Simulation summary

CaBeAl₃ intermetallic in I4mm, #107 | r2SCAN | formation energy -0.23 eV per atom
GaNbO4 in P2/c | r2SCAN+rVV10 | formation energy -2.63 eV per atom